DFT results

Compound, Space group, System, Method, Remark, Result
monoclinic HfO2, P21/c, "Tc atom occupying a Hf lattice site, charge 0, spin 3/2, about C1 symmetry, nucleus: O with 1 Tc at 1.97 Å and 2 Hf at 2.08 to 2.09 Å, 1.97 Å from the atom with the most spin", r²SCAN on HSE06 geometries, -, ¹⁷O quadrupole coupling constant -3.03 MHz; spin-up minus spin-down electron count in the atom's Voronoi cell 0.080 electrons
TiSi2, Cmcm, "dissolved Cd, rich limits set by the pure elements or spontaneous vacancies, ignoring other compounds", RPBE on r²SCAN geometries, the same calculation in r2SCAN missed its lab check, "Ti-rich equilibrium activation enthalpy of diffusion via V_Si, with its most stable site as the zero of energy 0.69 eV; activation energy for Si-vacancy-mediated diffusion at equilibrium under Si-rich conditions, referenced to the most stable site 1.38 eV"
amorphous GeS2, -, "reaction Ge-S + HBr → Ge-Br + H-S of one molecule with one Ge-S bond, at one 2.22 Å bond picked as typical, with the attacked Ge bonded to 4 S, and the leaving S to 2 Ge at an angle of 106° to the bond, with the molecule beside it, before it reacts", r²SCAN+rVV10, a learned potential made the glass, "interatomic distance from the attacked Ge center to the leaving-group S 2.21 Å; Ge(attacked)–Br(molecule) distance 3.80 Å; Br–H distance (Br from the molecule, H the transferred atom) 1.49 Å; internuclear distance r from the migrating H to the leaving-group S 3.30 Å"
a-GaZnO (Ga:Zn = 1:2), -, "Zn atom (with a share of the trapped electrons; neighbours O at 1.99, 2.03 and 2.10 Å; nearest metal Zn at 2.64 Å; 2.45 Å from the defect) at interstitial H (charge -1; as a hydroxyl; nearest metals Zn at 2.4 Å, Zn at 2.6 Å, Zn at 2.6 Å, Zn at 2.6 Å and Zn at 2.7 Å)", HSE06 on r²SCAN geometries, "such values missed their lab check; a learned potential made the glass; metals trap two of the electrons, and in HSE06 such forms are almost never as stable as charge +1; includes a lasting rearrangement of the glass", C_Q(⁶⁷Zn) 17.4 MHz; quadrupolar asymmetry 0.10
bilayer of GaSe-type Ga2SSe (S-Ga-Ga-Se from the bottom) on H-MoTe2 in AbA CbbC stacking, -, "sites lettered from the bottom, anions in capitals, strained to a common lattice", DFT (LDA), not checked against measurements, "energy relative to AbA BaaB stacking 16.53 meV per unit cell; interlayer distance between facing atomic planes 3.210 Å; Δφ (electrostatic potential in vacuum, above minus below) 216.2 mV; interlayer shear mode of rigid layers 13.8 1/cm; out-of-plane rigid-layer mode frequency 23.0 1/cm"
Mg at the Σ5 (310)[001] symmetric tilt grain boundary in fcc Ir, -, "most stable site, one solute atom per 0.94 nm²", DFT (r2SCAN), -, shortest Mg-Ir distance from the solute 2.75 Å; net Bader charge of the Mg solute 1.65 e; magnesium solute atomic volume from Voronoi analysis 17.6 Å^3
amorphous 1:1:2 indium-gallium-zinc oxide, -, "Ga atom (bonded to 4 O; 3.24 Å from the defect) at an O vacancy holding two H (charge 0; as two H on metals; the missing O was bonded to 1 Ga and 2 Zn; nearest metals Ga at 1.9 Å, Zn at 1.9 Å, Zn at 2.1 Å, Zn at 3.1 Å and Ga at 3.3 Å)", HSE06 on r²SCAN geometries, such values missed their lab check; a learned potential made the glass, ⁷¹Ga QCC (C_Q) -7.2 MHz
cubic zinc-blende Zn0.67Mg0.33O with Hf substituted on 4.17% of the cation sites and 4.17% of the cation sites left vacant for charge compensation, -, "stress-free, one quasi-random Zn28Mg16Hf2O48 cell", HSE06 on r²SCAN+rVV10 geometries, not checked against measurements, "VBM position with the wurtzite VBM as zero, anion-aligned 0.26 eV; CBM relative to wurtzite CBM (aligned at the anions) -0.16 eV"
amorphous ZrO2, -, "reaction Zr-O + HBr → Zr-Br + H-O of one molecule with one Zr-O bond, at one 2.18 Å bond picked as typical, with the attacked Zr bonded to 7 O, and the leaving O to 3 Zr at angles of 102° and 103° to the bond", rev-vdW-DF2 on r²SCAN+rVV10 geometries, "barely checked against measurements; a learned potential made the glass; other bonds change too; probably about 0.2 eV too low, to judge by coupled cluster on molecules; the search is unsure in glasses with a metal; the attacked bond doesn't fully break", E_TS (vs. free gas + empty glass) 4.19 eV; reaction barrier measured from the molecule's most stable state beside the bond 0.18 eV
Si(111) surface capped with one H per outermost atom and then modified by adding HCl at an areal density of 3.5 nm⁻², -, "recoil ejection of SiH3 from the surface, kick along the outward normal to the group SiH3 as a whole, which has 1 Si-Si bond to the surface and whose Si lies 0.89 Å below the highest atom, 1.15 nm² cell at 0 K, one trajectory after a recoil of 3.985 eV", r²SCAN molecular dynamics, -, atomic-sphere magnetic moment of the SiH3 group at t = 10.48 fs 0.00 μ_B; atomic-sphere magnetic moment of the SiH3 group at t = 23.16 fs 0.00 μ_B; atomic-sphere magnetic moment of the SiH3 group at t = 38.56 fs 0.00 μ_B; atomic-sphere magnetic moment of the SiH3 group at t = 60.56 fs 0.22 μ_B; atomic-sphere magnetic moment of the SiH3 group at t = 91.36 fs 0.28 μ_B
the reactant complex of the gas-phase insertion BBr3 + SiHCl → BBr2SiHBrCl, -, singlet, ωB97X-D3(BJ), -, interatomic distance R(B-Br) for the bond cleaved during the reaction 2.10 Å; Mayer bond order for the boron–bromine bond that undergoes cleavage in the reaction 0.82; r_B–Si (bond formed during the reaction) 2.55 Å; Mayer bond order (MBO) of the B–Si bond created during the reaction 0.15; r_Si–Br (bond formed during the reaction) 2.44 Å; Mayer bond order (MBO) of the Si–Br bond created during the reaction 0.72
MgCp2 adsorbed on bare hexagonal La2O3(0001), -, "coverage 0.83 per nm², intact", r²SCAN+rVV10, "partly dissociated, with a bond stretched by over 18%", "Bader charge on the adsorbate (net, positive for electron loss) 0.08 e; adsorption-induced vacuum level shift 0.26 eV"
Re interstitial in a-W2C, -, "relaxed from the largest voids, mean over sites", PBEsol on r²SCAN geometries, "not checked against measurements; a learned potential made the glass; an estimate, as the glass settled further at some sites; the glass settled further at some sites", E_sol (ref. bulk Re) 0.45 eV
the aqueous cleavage of the Sn-O bond of Sn(OH)2F-OSn(OH)3 (a cluster model of SnO2) by H3PO4, -, "3 further explicit waters, etchant at 1 mol/L, a path on which the metal first binds the new group", ωB97M-V/C-PCM//B3LYP-D4, "this method missed its lab check; includes the metal's uptake of water; the metal may hold too few waters; forms with a further bridge, which can be much lower, were left out", "Gibbs free energy of the reactant complex relative to the separated reactants at 25 °C -95.6 kJ/mol; ΔG‡(TS1) vs. separated reactants (Sn–O formation + H transfer, 25 °C) -107.0 kJ/mol; relative Gibbs energy ΔG of the intermediate (bond uncleaved, incoming non-water group bound to the metal, 25 °C, separated reactants as zero) -146.5 kJ/mol; relative Gibbs energy of the post-reaction complex (25 °C, separated reactants as zero) -112.3 kJ/mol"
vacuum-separated Hf0.5Zr0.5O2 (001) slab containing 6 cation planes and constructed from the non-centrosymmetric orthorhombic structure (space group Pca2_1), -, "polar axis c, Hf and Zr in alternate planes, 1×2 cell, with 2 × (OH⁻ added on the positive face and H⁺ added on the negative face), doped with 1 Ta for Hf and 1 N for O per 53 Å² cell, dopants in the outermost cation layer at the polarization's positive face", LDA on r²SCAN+rVV10 geometries, not checked against measurements; includes a lasting rearrangement of the host; sensitive to the arrangement of H, ΔE_vac(doped) − ΔE_vac(undoped) with ΔE_vac taken as positive minus negative polar face -0.45 eV
Si2CN4, Aea2, Mo(Si), DFT (r2SCAN), the spin is unsure, "number of unpaired electrons in the +2 charge state 0.0; number of unpaired electrons in the +1 charge state 1; number of unpaired electrons in the 0 charge state 2; number of unpaired electrons in the -1 charge state 3; number of unpaired electrons in the -3 charge state 1; m_loc(Mo), q = +1, PAW-sphere projection 0.81 μ_B"
clean (100) surface of ZrN, -, "etch step *NH2 + *NH → *N + NH3(g) (NH3 forming from NH2 and a neighbouring NH; once the site has reacted with 3 HBr), 1.36 nm² cell", r²SCAN+rVV10, its electronic state is in doubt, atomic charge of the reacting H atom at the transition state from Bader analysis 0.45 e
Al2Pt, Fm-3m, "Si diffusion via vacancies, on Al's site, paired with a vacancy of Al, rich limits set by the pure elements or spontaneous vacancies, ignoring other compounds", optB86b-vdW on r²SCAN geometries, the same calculation in r2SCAN missed its lab check; diffusion in real samples may be far faster, "E_a for diffusion, equilibrium c_v, Pt-rich 2.23 eV; E_a for diffusion, equilibrium c_v, Al-rich 3.56 eV"
amorphous In-Ga oxide (In:Ga = 2:1), -, "In atom (bonded to 6 O at 2.00 to 2.56 Å), defect-free, quenched sample 8", r²SCAN with semicore states, "such values missed their lab check, which had only other elements; a learned potential made the glass", C_Q (e²qQ/h) of ¹¹⁵In -290 MHz
alpha-Al2O3, -, "(O(i)–Ga(Al)) defect complex, charge +1, C1 symmetry", PBEsol at r²SCAN's lattice, -, O–O bond length at the defect 1.359 Å
α-Ga2O3 (R-3c) with Ge on 6.25% of the Ga sites (2.6×10²¹ cm⁻³), -, "periodic array of neutral dopants, at the undoped r2SCAN lattice, no spin-orbit coupling", TASK on r²SCAN geometries, the same calculation in HSE06 missed its lab check, "optical effective mass of the undoped host in the rigid-band approximation at the same electron concentration 0.539 m_0; unscreened plasma frequency ħω_p (rigid-band model of the undoped host, same electron density) 2.57 eV"
the reaction ZrHCp2Cl* + H* → ZrCp2Cl* + H2* on Al-terminated D023-ZrAl3(110), -, -, harmonic transition-state theory on rev-vdW-DF2, this method missed its lab check on barriers, "log10 of the forward rate coefficient in s⁻¹ per surface site at 200 °C, for unit coverages of the reactants 1.4; log10 of the forward rate coefficient in s⁻¹ per surface site at 300 °C, for unit coverages of the reactants 3.4; log10 of the forward rate coefficient in s⁻¹ per surface site at 400 °C, for unit coverages of the reactants 4.9; log10(k_rev/s⁻¹) at 300 °C, per site at unit coverages 5.9"
Ga2O3 (amorphous), -, "Ga atom (bonded to 4 O; to 5 O without the defect; 2.13 Å from the defect) at an O vacancy holding one H (charge +1; as H on metal; the missing O was bonded to 3 Ga; nearest metals Ga at 1.8 Å, Ga at 2.1 Å, Ga at 2.4 Å, Ga at 3.2 Å and Ga at 3.5 Å)", DFT (r2SCAN), "not checked against measurements; a learned potential made the glass; without the cell's charged background, about 0.2 eV higher per unit of positive charge; with the core hole its sign may differ", "Ga 1s binding energy shift in the initial-state approximation, relative to the Ga mean in the pristine film 0.54 eV; change in the atom's initial-state Ga 1s binding energy on introducing the defect 0.30 eV"
zircon-type ZrSiO4, -, "(H(i)–Y(Zr)) defect complex, charge -1, spin 1/2, about C1 symmetry, nucleus: Zr with 8 O at 2.16 to 2.35 Å and 1 H at 2.55 Å, with the most spin", DD-PBE0 on HSE06 geometries, this charge is never the stable one, spin-up minus spin-down electron count in the atom's Voronoi cell 0.724 electrons